Compound  Symmetry  System  Method  Result
Hg3CrO5  P3  -  DFT (r2SCAN)  shallow-acceptor binding energy (hydrogenic effective-mass model) 165.8 meV; aB* of a hydrogen-like acceptor 3.3 Å; hydrogenic donor ionization energy ED 99.3 meV; aB* of a hydrogen-like donor 5.2 Å; effective static dielectric constant seen by a point charge 15.1
K2Zn3O4  C2/c  -  DFT (r2SCAN)  atomic volume 14 Å^3/atom
MgPtAl2O6  R3  -  TASK  calculated energy gap 3.1 eV
Hf3Al3C  Fd-3m  -  DFT (r2SCAN)  total magnetic moment per atom 0.0 μ_B/atom
Ni4SnGe  P2_1/m  (10-1) facet, no spin  DFT (r2SCAN)  workfunction 4.7 eV
La2Lu10Mg9Ga4Ge5Ta2O48  I-4  -  HSEsol  total magnetic moment per atom 0.0 μ_B/atom
Th5Ge3  P6_3/mcm  -  DFT (r2SCAN)  bulk elastic modulus 84 GPa
Zr4Cd2GaN2  R3m  -  DFT (r2SCAN)  formation energy -1.0 eV/atom
ScRh2Hg2  Cmmm  no spin  DFT (r2SCAN)  atomic volume 18 Å^3/atom
TbIr3B2  P6/mmm  -  DFT (r2SCAN)  formation energy -0.8 eV/atom
Na2HfNbSi2O8(PO4)  Cc  -  DFT (r2SCAN)  total magnetic moment per atom 0.0 μ_B/atom
NaGaH3  P2_1/c  -  DFT (r2SCAN)  ε∞ (r2SCAN) 3.44
VW8O25  P-1  -  DFT (r2SCAN)  decomposition energy ΔEd (compound minus competing phases) 19 meV per atom; total DOS at the Fermi energy 0.13 per eV per atom
ScMo3  Fm-3m  (210) facet  DFT (r2SCAN)  E_surf 2.2 J/m2
WMoO6  P-6  -  hybrid DFT (HSE06)  calculated minimum direct band gap 4.12 eV
Li10Sr5Ge4SiO20  P1  -  hybrid DFT (HSE06)  calculated minimum direct band gap 5.95 eV
AgZn2AlTe4  I-42m  -  HSEsol  atomic volume 29 Å^3/atom
La2BN3  C2/m  -  DFT-PBEsol  calculated minimum direct band gap 1.16 eV; calculated Eg^SOC 0.71 eV
Ti2CO  I4_1/amd  -  DFT (r2SCAN)  crystallographic density Dx 5.16 g cm⁻³; cohesive energy 6.89 eV/atom; total DOS at the Fermi energy 0.375 per eV per atom
Sc6Ti6Ta4C15  Im-3m  -  DFT (r2SCAN)  crystallographic density Dx 6.81 g cm⁻³; decomposition energy ΔEd (compound minus competing phases) 13 meV per atom; cohesive energy 7.25 eV/atom; total DOS at the Fermi energy 0.19 per eV per atom
Ni5Zn3GaAs  Cm  (31-2) facet  DFT (r2SCAN)  r2SCAN molecular adsorption energy of H2 -0.17 eV
Pt4CuBe2  I4/mmm  (105) surface  DFT (r2SCAN)  E_surf 1.9 J/m2
Ru3Si4  I4_122  (116) facet  DFT (r2SCAN)  E_surf 1.3 J/m2
Pt5CuGe3  I-4m2  -  DFT (r2SCAN)  calculated energy gap 0.0 eV
TiFeCo2  P4/mmm  (101) facet  DFT (r2SCAN)  workfunction 4.3 eV
In8CAs7S31F  P1  -  r2SCAN+rVV10  shear modulus G 11 GPa; Young's modulus (Y) 28 GPa
Sr2TiSiO6  Fm-3m  -  DFT (r2SCAN)  total magnetic moment per atom 0.0 μ_B/atom
SrTi3SiN2  P4/nmm  -  DFT (r2SCAN)  atomic volume 16 Å^3/atom
La3AlBr3  I4132  -  hybrid DFT (HSE06)  calculated energy gap 0.0 eV
MgZn3TeS3  Pmn2_1  -  r2SCAN+rVV10  formation energy -1.0 eV/atom
Cu6Al19S32  P-42m  -  DFT (r2SCAN)  bulk elastic modulus 57 GPa
Ti3Re2NiCu3  I4mm  -  DFT (r2SCAN)  spin polarization P of the electric current (P < 0 for minority spin) 0.00 %; lowest Drude plasma frequency in any crystal direction 1.26 eV; largest principal plasma frequency 3.54 eV; product of bulk resistivity and electron mean free path 15.4 10⁻¹⁶ Ω m²; ρλ along the best axis 10.8 10⁻¹⁶ Ω m²; product of bulk resistivity and mean free path along the least favourable axis 99.8 10⁻¹⁶ Ω m²